DFT results

[Cd(C2HO4)(H2O)5]⁺ in aqueous solution, octahedral, singlet, ligand bound by 1 carboxyl O, protonated at carboxyl O; ligand, in any protonation state: oxalate by ωB97M-V/SMD//B3LYP-D4 with no outer waters → net atomic charge of cadmium from intrinsic atomic orbitals 1.59 e, q_IAO(oxalate) -0.83 e, average IAO charge per water ligand 0.05 e, net atomic charge of the most positive H from IAO population analysis 0.433 e